First-principles data

oxygen interstitial (O_i) in low-density amorphous InGaZnO₄, density 5.53 g/cc (at a site where it rests at charge 0 as a peroxide ion, with O bonded to Zn at 2.06 Å, Ga at 2.28 Å, In at 2.38 Å, and O bonded to Zn at 2.01 Å, In at 2.19 Å) was studied in DD-PBE0 (remark: a learned potential made the glass; not checked against measurements, and a related check on crystals missed; one site in one model), where its E_CBM - E(0/-2) equals 1.35 eV and its E(0/-2) - E_VBM equals 2.43 eV.

oxygen interstitial (O_i) in amorphous Ga-Zn oxide with Ga:Zn = 1:1 (at a site where it rests at charge 0 as a peroxide ion, with O bonded to Zn at 1.96 Å, Zn at 2.07 Å, and O bonded to Zn at 2.03 Å, Zn at 2.16 Å, Zn at 2.19 Å, Zn at 2.42 Å) was studied in HISS (remark: a learned potential made the glass; not checked against measurements, and a related check on crystals missed; one site in one model; may include the glass's own relaxation), where its E_CBM - E(0/-2) equals 1.89 eV and its E(0/-2) - E_VBM equals 1.79 eV.